We ran DFT (r2SCAN) on Na4(OCN)I3 (Pnma) and found that its atomic volume is 26.0 Å^3/atom.
We ran r2SCAN+rVV10 on the (100) Cs2AgBi surface (Cmcm) and found that its surface formation energy is 0.23 J m-2.